Simulation summary

crystal; system; method; remark; result
Pca2₁ HfO2 with 3.12% Sr on cation sites, compensated by vacancies on 1.56% of O sites; (001) film, -1% biaxial strain, one Hf31SrO63 SQS; r2SCAN+rVV10; -; "Z*(Sr), mean 2.67 e; Z*(Hf), mean 5.17 e; Z*(O), mean -2.59 e"
P21/c Hf0.5Zr0.5O2 with 6.25% of the cations replaced by Sr, charge-balanced by O vacancies at 3.12% site concentration; epitaxially strained to the (111) plane of the polar phase at +2% biaxial strain, in its own lowest-energy orientation, single Hf15Zr15Sr2O62 SQS; r2SCAN+rVV10; -; "Z*(Sr), mean 2.68 e; Z*(Hf), mean 5.15 e; Z*(Zr), mean 5.20 e; Z*(O), mean -2.59 e"
Sr-doped tetragonal (P42/nmc) Hf0.75Zr0.25O2 with Sr on 6.25% of cation sites and compensating vacancies on 3.12% of O sites; relaxed lattice parameters and positions (zero stress), one Hf23Zr7Sr2O62 SQS, no configurational averaging; r2SCAN+rVV10; the tetragonal cell is distorted, and is tetragonal only on average; "Z*(Sr), mean 2.60 e; Z*(Hf), mean 5.20 e; Z*(Zr), mean 5.28 e; Z*(O), mean -2.61 e"
Pca2₁ Hf0.5Zr0.5O2 with 3.12% Sr on cation sites, compensated by vacancies on 1.56% of O sites; (111) film, -1% biaxial strain, one Zr16Hf15SrO63 SQS; r2SCAN+rVV10; -; "Z*(Sr), mean 2.66 e; Z*(Hf), mean 5.23 e; Z*(Zr), mean 5.30 e; Z*(O), mean -2.63 e"
Sr-doped tetragonal (P42/nmc) Hf0.5Zr0.5O2 with Sr on 9.38% of cation sites and compensating vacancies on 4.69% of O sites; relaxed lattice parameters and positions (zero stress), one Zr15Hf14Sr3O61 SQS, no configurational averaging; r2SCAN+rVV10; "the tetragonal cell is distorted, and is tetragonal only on average; the cell is held, and may deform if free; nearer to cubic than to tetragonal"; "Z*(Sr), mean 2.59 e; Z*(Hf), mean 5.27 e; Z*(Zr), mean 5.35 e; Z*(O), mean -2.65 e"
Sr-doped tetragonal (P42/nmc) Hf0.75Zr0.25O2 with Sr on 3.12% of cation sites and compensating vacancies on 1.56% of O sites; relaxed lattice parameters and positions (zero stress), one Hf23Zr8SrO63 SQS, no configurational averaging; r2SCAN+rVV10; the tetragonal cell is distorted, and is tetragonal only on average; "Z*(Sr), mean 2.62 e; Z*(Hf), mean 5.24 e; Z*(Zr), mean 5.30 e; Z*(O), mean -2.63 e"
Sr-doped tetragonal (P42/nmc) ZrO2 with Sr on 3.12% of cation sites and compensating vacancies on 1.56% of O sites; epitaxially strained to the (111) plane of the polar phase at -1% biaxial strain, in its own lowest-energy orientation, single Zr31SrO63 SQS; r2SCAN+rVV10; -; "Z*(Sr), mean 2.63 e; Z*(Zr), mean 5.42 e; Z*(O), mean -2.71 e"
P21/c Hf0.5Zr0.5O2 with 6.25% of the cations replaced by Sr, charge-balanced by O vacancies at 3.12% site concentration; relaxed lattice parameters and positions (zero stress), one Hf15Zr15Sr2O62 SQS, no configurational averaging; r2SCAN+rVV10; -; "Z*(Sr), mean 2.67 e; Z*(Hf), mean 5.13 e; Z*(Zr), mean 5.19 e; Z*(O), mean -2.58 e"